W3Au in Fm-3m was studied in WC (remark: doubtful: it includes the strain energy of another functional's geometry), where its energy of mixing from Au and W in the Im-3m structure equals 529.2 meV/atom.